r2SCAN+rVV10 with independent particles and HSE06's gap, where absorption reaches 1 per μm run on LiMgGa2AlTe4 (P21/c, #14) (remark: 0.40 eV above the gap) finished: photon energy at α = 1 × 10⁴ cm⁻¹ = 1.28 eV
r2SCAN with independent particles and HSE06's gap, where absorption reaches 1 per μm run on gallium(II) oxide (GaO) (P63/mmc, #194) (remark: by direct transitions alone, 0.28 eV above the indirect gap) finished: photon energy at α = 1 × 10⁴ cm⁻¹ = 2.50 eV
r2SCAN with independent particles and HSEsol's gap, where absorption reaches 1 per μm run on Ga3AsP3H3 (Cmc21, #36), gap: own, wavelength: 589, thickness: 500 finished: photon energy at α = 1 × 10⁴ cm⁻¹ = 2.48 eV
r2SCAN with independent particles and G0W0's gap, where absorption reaches 1 per μm run on Ta2O3Cl3 (Amm2, #38), gap: G0W0, wavelength: 428, thickness: 500 (remark: by direct transitions alone, 0.69 eV above the indirect gap) finished: photon energy at α = 1 × 10⁴ cm⁻¹ = 2.94 eV
r2SCAN with independent particles and HSE06's gap, where absorption reaches 1 per μm run on LaDyTi2O5S2 (I4mm, #107), gap: HSE06, wavelength: 589, thickness: 500 (remark: 0.91 eV above the gap) finished: photon energy at α = 1 × 10⁴ cm⁻¹ = 2.79 eV
r2SCAN+rVV10 with independent particles and HSE06's gap, where absorption reaches 1 per μm run on InTeBr (P3m1) finished: photon energy at α = 1 × 10⁴ cm⁻¹ = 2.34 eV
r2SCAN+D4 with independent particles and HSE06's gap, where absorption reaches 1 per μm run on Ge19S22 (Amm2) (remark: by direct transitions alone, 0.11 eV above the indirect gap) finished: photon energy at α = 1 × 10⁴ cm⁻¹ = 1.52 eV
r2SCAN with independent particles and HSE06's gap, where absorption reaches 1 per μm run on Si3F10 (P1, #1) finished: photon energy at α = 1 × 10⁴ cm⁻¹ = 3.13 eV